Computed values

[GGA-PBEsol] La3PdAl3Si2 (P31m, trigonal): density of states within about 0.4 eV of the Fermi level = 0.487 states/eV per atom